r²SCAN+D3(BJ) predicts that a 2D slab of ZrSnS₄ (P2₁/m, monoclinic) (1-layer) has a formation energy of -1.14 eV per atom.

hybrid DFT (HSE06) predicts that La₂AgGa₂ (P4/mbm, tetragonal) (remark: doubtful: it includes the strain energy of another functional's geometry) has a formation energy of -0.54 eV per atom.

DFT (r2SCAN) gives LaYCu2Si2 (P-3m1) a formation energy of -0.72 eV per atom.

DFT (r2SCAN) predicts that PbTaNbV₂O₁₁ (R3m, rhombohedral) has a formation energy of -2.65 eV per atom.